According to r²SCAN, tetragonal Mn2VTi [P4/mmm, #123] has a shortest V–Mn distance of 2.55 Å and a shortest Ti–Mn distance of 2.64 Å.
According to r²SCAN, tetragonal ZnCu2Pd [I-4m2, #119] has a shortest Cu–Cu bond length of 2.61 Å, a shortest Pd–Cu distance of 2.61 Å and a shortest Pd–Zn distance of 2.61 Å.
At the r²SCAN level, tetragonal Ta2La3P2N4 [I4/mmm, #139] shows a shortest Ta–N distance of 2.08 Å, a shortest Ta–P distance of 2.43 Å and a shortest La–N distance of 2.68 Å.
At the r²SCAN level, monoclinic Ta4SrS8 [C2/m, #12] shows a shortest Ta–S distance of 2.43 Å and a shortest Sr–S distance of 2.93 Å.
At the r²SCAN level, tetragonal AuAg3Ba [I4mm, #107] shows a shortest Ag–Au distance of 2.72 Å, a shortest Ag–Ag bond length of 2.76 Å and a shortest Ba–Au distance of 3.45 Å.
At the r2SCAN+rVV10 level, La2InSb4 [P-4m2] shows a shortest In–Sb distance of 2.88 Å, a shortest Sb–Sb bond length of 3.12 Å and a shortest La–Sb distance of 3.33 Å.
According to r²SCAN, tetragonal GaPtCu2 [P4/mmm, #123] has a shortest Cu–Cu bond length of 2.62 Å and a shortest Pt–Ga distance of 2.62 Å.
According to r²SCAN, tetragonal AlIrRh2 [I4/mmm, #139] has a shortest Rh–Al distance of 2.68 Å and a shortest Rh–Ir distance of 2.68 Å.